| Formula | Symmetry | Functional | Bulk modulus [GPa] |
|---|---|---|---|
| CsRbTeO3 | P-3m1 | r²SCAN+rVV10 | 27 |
| ScRh3 | Pm-3m | DFT-PBE | 188 |
| dicopper sulfide (Cu2S) | P4/nmm | r²SCAN+rVV10 | 32 |
| RaCdTl | P63/mmc | DFT (r2SCAN) | 26 |
| Li2ZrF6 | P-31m | r²SCAN+rVV10 | 70 |
| Ti4B5O | Cmcm | DFT (r2SCAN) | 247 |
| GdThN2 | I41/amd | DFT (r2SCAN) | 171 |
| cubic sodium tetraselenophosphate | - | r²SCAN+rVV10 | 25 |